Computed values

r2SCAN+rVV10 gives CdIn2GeAs4 in I-4, no. 82 a bulk modulus of 62 GPa.

r²SCAN predicts that Lu2MnS4 in Fd-3m, no. 227 has a largest atomic moment of 4.28 μB, a magnetisation of 0.00 T and a lead of parallel spins over the best other order of -6 meV per magnetic atom.